Formula, Symmetry, Case, Functional, Density of states within about 0.2 eV of the Fermi level [states/eV per atom]
Zn8Ta(100) surface, #139, d_slab = 12.3 Å, PBEsol, 0.375